Calculated properties

With r²SCAN, we obtain for Pb incorporated on the Al sublattice (Pb_Al) in alpha-Al2O3 in #167 (in its lowest form at each charge) (remark: not checked against measurements) a lowest of the three principal elastic dipole components, charge +1, Fermi level pinned to the VBM (positive = lattice dilation) of 19.7 eV, a middle of the three eigenvalues of the elastic dipole P, charge state q = +1, Fermi level pinned at the VBM, P > 0 for expansion of 19.7 eV and a largest eigenvalue of the defect force-dipole tensor at charge +1, with the Fermi level at the valence band edge (positive when the defect expands the lattice) of 22.8 eV.
With DLPNO-CCSD(T)/CBS//B3LYP-D4 plus ωB97M-V/SMD solvation, we obtain for the Si–H oxidation reaction between SiH3-H and H2SO5 in water (3 further explicit waters, etchant at 1 mol/L, its parts already together, one-step oxidation) (remark: this method missed its lab check; B3LYP-D4 and ωB97M-V disagree, so the saddle may be misplaced) a Gibbs energy of activation at 25 °C taken as the largest increase from the reactants or any preceding minimum of 126.2 kJ mol⁻¹ and a log10 of the per-bond transition state theory rate in s⁻¹ at 25 °C with 1 M preformed etchant complex of -9.3.
With HSE, we obtain for an O atom (bonded to 1 Si at 1.64 Å and 1 Hf at 2.07 Å with an angle of 136°; 4.1 Å from the defect's centre; 0.9 Å into the amorphous HfO2 from the interface) at a Si dangling bond (backed by two Si and one O) with added OH (charge 0; 0.4 Å into the amorphous HfO2 from the interface) in a stack of HfO2 on Si(001) (remark: one small model of the interface) an O IAO charge (ground state) of -0.87 e.
Calculations on a Ga atom (neighbours O at 1.88, 1.92, 1.92 and 1.96 Å; H at 1.69 Å; nearest metal Zn at 2.80 Å; 1.69 Å from the defect) at interstitial H (charge -1; as H on metal; nearest metals Ga at 1.7 Å, Ga at 1.8 Å, Zn at 2.7 Å, Zn at 3.0 Å and Ga at 3.1 Å) in a-GaZnO (Ga:Zn = 2:1) with r2SCAN ΔSCF (remark: not checked against measurements; a learned potential made the glass; usually not the lowest form at this charge; without the cell's charged background, about 0.2 eV higher per unit of positive charge) yield a Ga 2p core-level binding energy shift relative to the Ga average in the defect-free film of -0.53 eV.
Calculations on Ge on Mg's site in MgZn7Se8 in F-43m (an ordered alloy) with G0W0@r2SCAN + r2SCAN relaxation energies (remark: the host's gap may be too narrow; not converged with the cell's size; not checked against measurements) yield a (2+/+) CTL above the VBM of 1.47 eV and a (+/0) CTL above the VBM of 1.69 eV.
With r²SCAN, we obtain for the C–P complex (C_O–P_Si) in α-quartz SiO2 in #154 (net spin 0 μB at charge +3 and 1 μB at charge +2) (remark: one charge is never the lowest (negative U); the pair isn't bound at some charges; an unsure charge correction; such energies were too low in their lab check) a vertical emission energy for radiative capture of an electron by the defect in charge state +3 of 3.38 eV and a vertical optical ionization energy, hole to the valence band, initial charge state +3 of 3.23 eV.
Calculations on Ni(CH2CHCH2)2 adsorbed on Ni-terminated δ-Ni2Si(100) (axes b < a < c) precovered with 6.7 CH3 per nm² (1.05 nm² cell) with optB88-vdW//rev-vdW-DF2 (remark: the same calculation in rev-vdW-DF2 missed its lab check on clean surfaces) yield an adsorbate binding energy (negative = attractive) of -0.66 eV.
With GGA-PBEsol, we obtain for Mn transport along the coincidence interface of Cu(111) with β-Si3N4(0001) (matched at 9:1 surface cells, rotated by 0°, Si3N4 strained by -0.3% and -0.3%) (remark: the same calculation in r2SCAN missed its lab check; an idealized interface) an activation energy in the easiest direction minus the bulk value of -0.06 eV.
With LAK on r2SCAN geometries, we obtain for an O atom (bonded to 1 Ga and 3 Zn; 3.14 Å from the defect) at an O vacancy (charge 0; the missing O was bonded to 4 Zn; nearest metals Zn at 1.6 Å, Zn at 1.7 Å, Zn at 1.9 Å, Zn at 2.4 Å and Zn at 3.1 Å) in a-GaZnO (Ga:Zn = 1:5) (remark: such values missed their lab check; a learned potential made the glass) a ¹⁷O quadrupolar coupling constant C_Q of 2.33 MHz.
With r²SCAN, we obtain for an O atom (bonded to 1 In, 1 Ga and 2 Zn at 1.87 to 2.10 Å) in amorphous oxide with a metal composition of In:Ga:Zn = 3:2:1 (defect-free, quenched sample 8) (remark: such values missed their lab check; a learned potential made the glass) a ¹⁷O quadrupolar coupling constant C_Q of 1.40 MHz and an electric field gradient asymmetry parameter of 0.78.
Calculations on an O atom (bonded to 1 In and 3 Zn; 3.26 Å from the defect) at an O vacancy with one H 3.1 Å away (charge -1; as H on metal; the missing O was bonded to 1 In, 1 Ga and 2 Zn; the metals nearest to the vacant site are In at 1.7 Å, In at 2.1 Å, Zn at 2.2 Å, Ga at 2.7 Å and Zn at 3.2 Å) in amorphous oxide with a metal composition of In:Ga:Zn = 1:1:2 with HSE06 on r2SCAN geometries (remark: such values missed their lab check; a learned potential made the glass; metals trap two of the electrons, and in HSE06 such forms are almost never as stable as charge +1; includes a lasting rearrangement of the glass) yield a ¹⁷O quadrupolar coupling constant C_Q of -0.91 MHz.
Calculations on an ordered alloy with Bi substituting for 1 of 16 Mo atoms in Mo in #229 (neutral Mo15Bi cell of symmetry Pm-3m, in tension along [100], other stresses relaxed) with r²SCAN yield a bond length d of the most stretched Mo–Mo pair at a tensile strain of 12.5% of 3.782 Å, a bond length d of the most stretched Mo–Mo pair at a tensile strain of 13.5% of 3.827 Å, a bond length d of the most stretched Mo–Mo pair at a tensile strain of 15% of 3.897 Å and a bond length d of the most stretched Mo–Mo pair at a tensile strain of 17.5% of 4.002 Å.
Calculations on the reaction HfCp2* → Hf(Cp)* + (Cp)* on Si-terminated HfSi(210) (axes b < c < a) with harmonic transition-state theory on rev-vdW-DF2 (remark: this method missed its lab check on barriers; DFT didn't follow the whole path) yield a log10 of the rate constant of the forward reaction in s⁻¹ at 200 °C of 6.7, a log10 of the rate constant of the forward reaction in s⁻¹ at 300 °C of 7.9, a log10 of the rate constant of the forward reaction in s⁻¹ at 400 °C of 8.7 and a log10 k_b (s⁻¹ per site, unit coverages) at 300 °C of 5.2.
Calculations on the protolytic elimination of CH3OH from Si(NH2)(OCH3)3 + NH3 to form Si(NH2)2(OCH3)2 in the gas phase with PW6B95-D3(BJ)//ωB97X-D3(BJ) yield a ΔH of reaction at 298 K of 44.1 kJ mol⁻¹.
With HSE06-D3(BJ)//r2SCAN+rVV10, we obtain for the etch step (*Si)2(*SiH)Si(OH) + HBr(g) → (*Si)2SiBr(OH) + *SiH2 (HBr breaking the Si-Si dimer bond) on Si(100)-(2×1) with one OH and one H on each dimer, all OH on the same side of the dimer row (1.18 nm² cell) (remark: not checked against measurements; a proton is already shared or passed in the adsorbed state; the surface is metastable, as it has a lower form) a reactant adsorption energy before reaction (negative means binding) of -0.51 eV.
With HSE, we obtain for an O vacancy with added N near the interface of orthorhombic HfO2(100) on amorphous SiO2 (0.7 Å into the orthorhombic HfO2 from interface 1) (remark: one site in one model; a metastable level; the defect moves or rebonds away from this site; a nearby site is lower; a lower state of another sort isn't counted; includes a wider rearrangement of the stack; its depth differs with its charge; this method missed its lab check) a trap level E_t(+5/+4) referenced to E_V of orthorhombic HfO2 of 2.17 eV.